Computed values

r²SCAN predicts that Au6Ag5Cu (space group Immm) has a lattice parameter a of 4.069 angstrom, a b of 8.146 angstrom, a c-axis length of 12.26 angstrom, a density ρ of 14.59 g/cm³, a nearest-neighbor distance averaged over all atoms of 2.829 angstrom and a minimum interatomic distance of 2.804 angstrom.

r²SCAN gives O8PbSiSn5 (space group P1) (near configuration) (remark: doubtful: the cells may differ in a second way, such as a distortion that only some of them made, so their differences needn't come from the stated change) a defect–defect interaction energy (negative if attractive) of -0.340 eV.

vdW-DF3-opt2 gives L12 TaRh3 (space group Pm-3m) a density of states N(E) averaged over approximately EF ± 0.4 eV of 0.632 states/eV per atom.

HSE predicts that vanadium incorporated on the Ca sublattice in calcium orthostannate (Ca2SnO4) (space group Pbam) (substitution level 1/8) has a calculated largest eigenvalue gap in the neighborhood of the Fermi level of 2.590 eV, a calculated HOMO-LUMO gap of 1.615 eV, a total spin magnetic moment of the cell of 3 μ_B and a max. atomic spin moment ms of 2.421 μ_B. In the lab, undoped Ca2SnO4 (Pbam) shows a band gap of 5.05 eV.